Calculated properties

r²SCAN predicts that orthorhombic MgAlIrS4 (space group Imma) has a magnetic moment per atom of 0.0 μ_B/atom.
r²SCAN gives rhombohedral magnesium fluosilicate (space group R-3) a magnetic moment per atom of 0.0 μ_B/atom.